compound  symmetry  method  DOS within ~0.2 eV of EF [states/eV per atom]
La₂PtPd₂  Immm  DFT (LDA)  0.579